- KIrS2 (R-3m): PBEsol formation energy from the elements -0.8 eV atom⁻¹
- TaSeTe (No. 156), two-dimensional structure, number of layers: 2: r²SCAN+D3(BJ) cleavage energy Ecl 0.5 J/m2